Computed values

[HSE06 at r²SCAN's lattice] diamond (carbon), O-Mg pair (O_C–Mg_C), charge -1, Cs symmetry: average O–C bond length over 2 bonds to the defect O = 1.417 angstrom
[ωB97X-D3(BJ)] gaseous Fe(CO)3(NMe3), name: tricarbonyl(trimethylamine)iron: center-to-ligand Fe-C separation = 1.838 angstrom, R_Fe–N = 2.099 angstrom, angle C-Fe-C = 99 deg, carbon–iron–nitrogen angle = 119 deg
[hybrid DFT (HSE06)] ferroelectric orthorhombic hafnium oxide, S substituting for O, on the 4a site with 3 Hf + 1 O neighbours at a mean 2.21 Å (remark: the host's gap may be too narrow): trap level Et − Ev (4+/2+) = 1.31 eV, trap depth Ec − Et (4+/2+) = 4.77 eV, trap level Et − Ev (2+/0) = 1.91 eV, trap depth Ec − Et (2+/0) = 4.16 eV
[ωB97M-V//ωB97X-D3(BJ)] formation of the OH⁻ fragment ion from gas-phase Ni(OH)2⁻ by neutral loss of Ni(OH) (remark: not checked against measurements): energy change on dissociation at 0 K = 3.94 eV
[PBE0-D3(BJ)//ωB97X-D3(BJ)] Br atom elimination from RuBr(CO)4 upon gas-phase electron capture to leave the Ru(CO)4⁻ anion (remark: not checked against measurements): thermochemical reaction threshold ΔE(0 K) = 0.50 eV
[PBE0-D3(BJ)//ωB97X-D3(BJ)] gas-phase reaction MoOCl4 + SiH(OSiH3)3 → MoO(Si(OSiH3)3)Cl3 + HCl, second reactant: a molecular model of a hydride; surface modeled: silica (remark: not checked against measurements; a species has a lower, rearranged form): heat of reaction ΔH at 298 K = 21.0 kJ mol⁻¹
[r²SCAN+rVV10//rev-vdW-DF2] overlayer of CHC on the TiSi2(131) slab terminated by both Si and Ti atoms (Strukturbericht C54, bulk axes a < b < c), 1.11 nm² cell (remark: not checked against measurements): E_form per adsorbate (mean, 0.9 nm⁻², reference states CH4(g), H2(g)) = 2.72 eV, E_form per adsorbate (mean, 1.8 nm⁻², reference states CH4(g), H2(g)) = 2.71 eV, E_form per adsorbate (mean, 2.7 nm⁻², reference states CH4(g), H2(g)) = 2.79 eV, E_form per adsorbate (mean, 4.5 nm⁻², reference states CH4(g), H2(g)) = 2.99 eV, E_form per adsorbate (mean, 5.4 nm⁻², reference states CH4(g), H2(g)) = 3.09 eV
[r²SCAN-D4//ωB97X-D3(BJ)] gas-phase electron–IrO2Cl collision process yielding the IrO2⁺ fragment ion, a neutral Cl atom and 2 free electrons (remark: not checked against measurements): thermochemical reaction threshold ΔE(0 K) = 14.17 eV
[rev-vdW-DF2] Mo(111) with adsorbed cyclo-C(CC)CCHCHCHCH: closest C(ads)–Mo(surf) contact = 2.07 angstrom, longest carbon-carbon bond length in the adsorbate = 1.48 angstrom
[HSE06 on r²SCAN geometries] amorphous indium-zinc oxide (2:1 In:Zn), Zn atom (bonded to 4 O at 1.91 to 1.98 Å), defect-free, quenched sample 2 (remark: such values missed their lab check; a learned potential made the glass): ⁶⁷Zn quadrupole coupling constant (C_Q) = 13.0 MHz
[r²SCAN+rVV10] polar o-phase (Pca21) HfO2 (001) layer between two grounded Ni-terminated NiSi2 (001) contacts, 8 cation planes thick, fluorite-type NiSi2 strained to fit the film, abrupt single-domain model, polarization counted from cubic fluorite, at the interface that the polarization points toward (remark: not checked against measurements; the electrode is strained by up to 6.7%): interfacial separation (outermost film cations to first electrode plane) = 1.83 angstrom, buckling of the interfacial electrode plane = 0.00 angstrom, Bader charge per unit area of the electrode half nearer the interface = -1.74 e/nm², average net Bader charge of the outermost O in the film = -1.27 e, max. height of film O above the film's terminating cation layer = 0.05 angstrom
[DFT (r2SCAN)] amorphous In-Ga-Zn oxide (In:Ga:Zn = 2:1:1), O atom (bonded to 2 In and 2 Zn; 3.69 Å from the defect) at an O vacancy holding two H (charge +2; as one H on metal and a hydroxyl; the missing O was bonded to 3 In; nearest metals In at 1.9 Å, In at 2.1 Å, In at 2.3 Å, In at 3.1 Å and Ga at 3.3 Å) (remark: not checked against measurements; a learned potential made the glass; without the cell's charged background, about 0.2 eV higher per unit of positive charge; with the core hole its sign may differ): initial-state O 1s core-level shift (CLS) from the mean O binding energy in the defect-free film = 0.52 eV, O 1s binding energy shift in the initial-state approximation, relative to the same atom without the defect = -0.03 eV
[scalar-relativistic r²SCAN] selenium–tantalum neutral-atom pair in isolation, lowest electronic state found, spin-unrestricted (remark: spin-contaminated, so the true ground state's may differ): net number of unpaired electrons at 1.5 Å = 1, net number of unpaired electrons at 1.6 Å = 1, net number of unpaired electrons at 1.8 Å = 1, net number of unpaired electrons at 2 Å = 1
[PBE0-D3(BJ)] the gas-phase reaction Mo(PF3)5 → Mo(PF3)4 + PF3: initial-state Mo-P bond length for the ligand that is lost = 2.350 angstrom, sum of Wiberg-Mayer bond orders to the leaving ligand = 0.73, relaxed force constant of the breaking bond = 163 N/m, Q_Bader(L), L = leaving ligand, reactant geometry = -0.10 e, ΔE_elec for dissociation into unrelaxed fragments = 195 kJ mol⁻¹
[hybrid DFT (HSE06)] monoclinic zirconia [P21/c, #14], C substituting for O, charge +2, spin 1, on the O site with 3 Zr at a mean 2.09 Å, about C1 symmetry, nucleus: Zr with 6 O at 2.03 to 2.19 Å and 1 C at 2.40 Å, 2.4 Å from the atom with the most spin (remark: this charge is never the stable one; the ground state is unsure): ⁹¹Zr quadrupole coupling constant CQ = 38.8 MHz, η_EFG = 0.83, local spin population from Voronoi analysis = 0.085 electrons, atomic s spin population ρs (PAW sphere) = 0.005 electrons, l = 1 component of the spin population in the atom's PAW sphere = 0.005 electrons, Nd↑ − Nd↓ in the atom's PAW sphere = 0.048 electrons
[DFT (r2SCAN)] a-InGaZnO4 obtained at a quenching rate of 3 K ps⁻¹, O atom (bonded to 2 In and 1 Ga; 2.64 Å from the defect) at interstitial H (charge +1; as a hydroxyl; nearest metals Ga at 2.3 Å, Ga at 2.6 Å, In at 2.8 Å, In at 3.1 Å and In at 3.1 Å) (remark: not checked against measurements; a learned potential made the glass; without the cell's charged background, about 0.2 eV higher per unit of positive charge; with the core hole its sign may differ): initial-state O 1s core-level shift (CLS) from the mean O binding energy in the defect-free film = 0.11 eV, O 1s binding energy shift in the initial-state approximation, relative to the same atom without the defect = 0.07 eV
[scalar-relativistic PBE0] carbon–silicon neutral-atom pair in isolation, lowest electronic state found, head-on collision, by centre-of-mass energy (remark: not checked against measurements): distance of closest approach r0 at E = 1 eV = 1.290 angstrom, distance of closest approach r0 at E = 3 eV = 1.236 angstrom, distance of closest approach r0 at E = 10 eV = 1.114 angstrom, distance of closest approach r0 at E = 30 eV = 0.930 angstrom, distance of closest approach r0 at E = 100 eV = 0.667 angstrom, distance of closest approach r0 at E = 300 eV = 0.4644 angstrom
[r²SCAN+rVV10] hexafluoroacetylacetone (enol) adsorbed on bare Ru(0001), coverage 0.99 per nm², intact (remark: this method missed its lab check): E_slab+ads − E_slab − E_ads,free = -2.81 eV
[binary-encounter-Bethe (BEB) theory on Hartree-Fock orbitals with an ωB97M-V threshold] gaseous GeOCl2, name: dichlorooxogermanium (remark: not checked against measurements): total EI cross section (100 eV) = 9.58 Å², total EI cross section (200 eV) = 7.64 Å², total EI cross section (500 eV) = 4.49 Å², total EI cross section (1000 eV) = 2.72 Å²
[r²SCAN+rVV10] Si(001)-(2×1)-H surface with the in-plane lattice strained −1.5% from its unstrained value, reaction Ge2H6(g) + H* → GeH3* + GeH4(g) (exchange with a surface group; the molecule's Ge atom gives one of its own H atoms to the leaving group, and takes the surface's) at a surface Si atom, 2.29 nm² cell: zero-point energy correction to the activation energy from the adsorbed state = -0.09 eV, ZPE correction to the apparent activation barrier, measured from the separated reactants = -0.05 eV, ΔZPE_ads before reaction = 0.03 eV, zero-point energy correction to the reaction energy from the separated reactants to the separated products = -0.02 eV
[CCSD(T)//ωB97X-D3(BJ)] gas-phase electron–CH2ClI collision process yielding the CH2Cl⁺ fragment ion, a neutral I atom and 2 free electrons: thermochemical reaction threshold ΔE(0 K) = 10.76 eV
[r²SCAN on r²SCAN+rVV10 geometries] SiO2(101) (α-cristobalite, single SiOH: 4.9 nm⁻²), adsorbed product of the step O-H* + AlEt3 → O-AlEt2* + C2H6, coverage 0.61 per nm² (remark: the product may have lower forms): vacuum level with the adsorbate relative to that of the adsorbate-free surface = 0.06 eV
[HSE06-D3//r²SCAN+rVV10] Ta(NtBu)(NEt2)3 adsorbed on fluorinated α-Al2O3(0001), with 15.3 bridging F per nm², coverage 0.73 per nm², intact (remark: not checked against measurements): E_slab+ads − E_slab − E_ads,free = -1.07 eV
[HSE06 ΔSCF on r²SCAN geometries] 2H-molybdenum disulfide, H-F pair (H_i–F_S), 2H polytype, at the measured lattice, charge 0, atom: S with 3 Mo at 2.39 to 2.41 Å, 3.7 Å from the defect (remark: such values missed their lab check, which had only other elements): S 2p core-level shift relative to the perfect crystal = -0.14 eV